Calculated properties

When UPt (Cmcm) (+1.2% biaxial strain in the (001) plane) is calculated with DFT-LDA, the mean density of states in a window of roughly ±0.2 eV centred on EF is 2.492 states/eV per atom, the Fermi velocity averaged over the Fermi surface is 1.230 10⁵ m/s and the spin polarisation near the Fermi level is 16.00 %.
We ran HSE06 hybrid DFT on Cd3Sn2Se3Te2 (No. 166) (in the unit cell of Sn2Ge3Se3Te2) and found that its mean density of states in a window of roughly ±0.2 eV centred on EF is 0.054 states/eV per atom.
When V2NbCu3 (P4/mmm) is calculated with vdW-DF-C09, the mean density of states in a window of roughly ±0.2 eV centred on EF is 1.011 states/eV per atom.
We ran DFT (PBEsol) on Sn4GeSiC2 (No. 6) (at p = 4 GPa) and found that its mean density of states in a window of roughly ±0.2 eV centred on EF is 0.245 states/eV per atom.
When Nb2Ta2SiC2 (No. 160) is calculated with DFT (PBEsol), the mean density of states in a window of roughly ±0.2 eV centred on EF is 0.607 states/eV per atom.
When Zn2Au3Nb (No. 123) is calculated with DFT (PBEsol), the mean density of states in a window of roughly ±0.2 eV centred on EF is 0.411 states/eV per atom.
We ran r2SCAN meta-GGA on TaZr2S6 (No. 12) and found that its mean density of states in a window of roughly ±0.2 eV centred on EF is 0.323 states/eV per atom.
We ran BLYP on Bi5InSr2 (No. 139) (relaxed from Fmmm) and found that its mean density of states in a window of roughly ±0.2 eV centred on EF is 0.613 states/eV per atom and its relative energy E_rel (reference: I4/mmm structure) is 0.00 meV per atom.
When CoNi2Ga3 (P4/mmm) is calculated with r2SCAN+SOC, the mean density of states in a window of roughly ±0.2 eV centred on EF is 0.485 states/eV per atom.
When TlAgS2 (No. 166) is calculated with rMS-RPBEl, the mean density of states in a window of roughly ±0.2 eV centred on EF is 0.465 states/eV per atom and the Fermi velocity averaged over the Fermi surface is 4.414 10⁵ m/s.
We ran r2SCAN meta-GGA on Cu3Au4Pt (No. 47) and found that its mean density of states in a window of roughly ±0.2 eV centred on EF is 0.307 states/eV per atom.
When Co5PtCu (I4mm) (+2.25% shear strain between [110] and [001]) is calculated with BEEF-vdW, the mean density of states in a window of roughly ±0.2 eV centred on EF is 1.006 states/eV per atom, the spin polarisation near the Fermi level is -68.34 % and the largest single-site spin moment (m_max) is 1.705 μ_B.